DFT results

With HSE06, we obtain for interstitial W (Wᵢ) in cubic aluminum monophosphide a dNN(W–Al) at q = +3 of 2.63 Å, a dNN(W–Al) at q = +2 of 2.53 Å and a dNN(W–Al) at q = 0 of 2.50 Å.